Simulation summary

Formula  Symmetry  Theory  Remark  Energy of mixing from K2MoCl4Br2 and Rb2MoCl4Br2 in the C2/m structure [meV/atom]
MoKRbCl₄Br₂  #5  DFT (PBEsol)  doubtful: the cell and its end members may not have kept one structure  1.438